Calculated properties

Cd1 Mg3 Te4 (P4̄3m, no. 215), Tiᵢ, ordered phase of the alloy; HSE06; nearest-neighbour Ti–Te distance, charge state +3: 2.69 Å; nearest-neighbour Ti–Te distance, charge state +2: 3.05 Å
hexagonal molybdenum ditelluride, Tiᵢ; DD-RSH-CAM; nearest-neighbour Ti–Te distance, charge state +2: 2.80 Å; nearest-neighbour Ti–Mo distance, charge state 0: 2.42 Å; nearest-neighbour Ti–Mo distance, charge state -1: 2.60 Å; nearest-neighbour Ti–Mo distance, charge state -2: 2.64 Å